Computed values

An O atom (bonded to 2 In and 1 Zn; 3.34 Å from the defect) at an O vacancy holding two H (charge 0; as one H on metal and a hydroxyl; the missing O was bonded to 3 In; nearest metals In at 2.0 Å, In at 2.1 Å, In at 2.3 Å, Zn at 3.0 Å and Zn at 3.2 Å) in InGaZnO<sub>4</sub> with an amorphous structure was studied in HSE06 on r2SCAN geometries (remark: such values missed their lab check; a learned potential made the glass; it may ionize in a larger cell; includes a lasting rearrangement of the glass), where its C_Q (e²qQ/h) of ¹⁷O equals 3.57 MHz.